Calculated properties

AlN (aluminium nitride) (P6_3mc), hexagonal wurtzite, compressive loading parallel to [10-10], cell otherwise free to deform | r2SCAN | transverse strain (perpendicular to the load and to [-12-10], at 0.8% compressive strain) 0.1 % | transverse strain (perpendicular to the load and to [-12-10], at 2% compressive strain) 0.4 % | transverse strain (perpendicular to the load and to [-12-10], at 4% compressive strain) 0.6 % | transverse strain (perpendicular to the load and to [-12-10], at 6% compressive strain) 0.8 % | transverse strain (perpendicular to the load and to [-12-10], at 8% compressive strain) 1.0 % | transverse strain (perpendicular to the load and to [-12-10], at 10% compressive strain) 0.9 %
NiSi (nickel monosilicide) (Pnma), MnP-type, b < a < c, uniaxial tension along [011], all other stress components relaxed | r2SCAN (remark: the structure may change to another form before the highest stress) | transverse strain (along [100], at 8.8% tensile strain) -2.3 % | transverse strain (along [100], at 9.4% tensile strain) -2.5 % | transverse strain (along [100], at 10% tensile strain) -2.7 % | transverse strain (along [100], at 11.2% tensile strain) -3.1 % | transverse strain (along [100], at 11.9% tensile strain) -3.3 % | transverse strain (along [100], at 12.5% tensile strain) -3.5 %
Si (elemental silicon) (Fd-3m), ordered alloy with Al substituting for 1 of 16 Si atoms, electrically neutral F-43m cell of Si15Al, tensile test along [111], fully relaxed apart from the imposed strain | r2SCAN | transverse strain (along [1-10], at 1% tensile strain) -0.3 % | transverse strain (along [1-10], at 2.5% tensile strain) -0.6 % | transverse strain (along [1-10], at 5% tensile strain) -1.2 % | transverse strain (along [1-10], at 7.5% tensile strain) -1.5 % | transverse strain (along [1-10], at 10% tensile strain) -1.8 % | transverse strain (along [1-10], at 12.5% tensile strain) -2.0 %
TiN (titanium(III) nitride) (Fm-3m), uniaxial tension along [111] superimposed on a constant hydrostatic pressure of 8 GPa, other stress components relaxed, stress and strain relative to the hydrostatic state | r2SCAN (remark: past the first instability in r2SCAN) | transverse strain (along [1-10], at 35% tensile strain) -4.6 % | transverse strain (along [1-10], at 37.5% tensile strain) -4.7 % | transverse strain (along [1-10], at 40% tensile strain) -4.8 % | transverse strain (along [1-10], at 42.5% tensile strain) -5.1 % | transverse strain (along [1-10], at 45% tensile strain) -5.4 % | transverse strain (along [1-10], at 47.5% tensile strain) -6.0 %
CoSi2 (cobalt disilicide) (Fm-3m), fluorite structure, [100] tension at a constant hydrostatic pressure of 8 GPa, other stress components relaxed, stress and strain relative to the hydrostatic state | r2SCAN (remark: run without spin, though a magnetic state lies lower at the highest stress; past the first instability in r2SCAN) | transverse strain (along [010], at 45% tensile strain) -9.8 % | transverse strain (along [010], at 47.5% tensile strain) -10.0 % | transverse strain (along [010], at 50% tensile strain) -10.2 % | transverse strain (along [010], at 52.5% tensile strain) -10.4 % | transverse strain (along [010], at 55% tensile strain) -10.6 % | transverse strain (along [010], at 57.5% tensile strain) -10.8 %
Al (aluminium) (Fm-3m), uniaxial tension along [111] superimposed on a constant hydrostatic pressure of 8 GPa, other stress components relaxed, stress and strain relative to the hydrostatic state | r2SCAN | transverse strain (along [1-10], at 1% tensile strain) -0.3 % | transverse strain (along [1-10], at 2.5% tensile strain) -0.6 % | transverse strain (along [1-10], at 5% tensile strain) -1.1 % | transverse strain (along [1-10], at 7.5% tensile strain) -1.6 % | transverse strain (along [1-10], at 10% tensile strain) -1.9 % | transverse strain (along [1-10], at 12.5% tensile strain) -2.3 %
WSi2 (I4/mmm), C11b structure, under a constant hydrostatic pressure of 4 GPa, in tension along [001], other stresses relaxed, stress and strain counted from the hydrostatic state | r2SCAN | transverse strain (perpendicular to the load and to [100], at 1% tensile strain) -0.2 % | transverse strain (perpendicular to the load and to [100], at 2.5% tensile strain) -0.4 % | transverse strain (perpendicular to the load and to [100], at 5% tensile strain) -0.9 % | transverse strain (perpendicular to the load and to [100], at 7.5% tensile strain) -1.3 %
Mo (molybdenum) (Im-3m), uniaxial tension along [111] superimposed on a constant hydrostatic pressure of 4 GPa, other stress components relaxed, stress and strain relative to the hydrostatic state | r2SCAN | transverse strain (along [1-10], at 15% tensile strain) -4.3 % | transverse strain (along [1-10], at 17.5% tensile strain) -4.9 % | transverse strain (along [1-10], at 20% tensile strain) -5.5 % | transverse strain (along [1-10], at 22.5% tensile strain) -6.0 % | transverse strain (along [1-10], at 25% tensile strain) -6.7 % | transverse strain (along [1-10], at 27.5% tensile strain) -7.4 %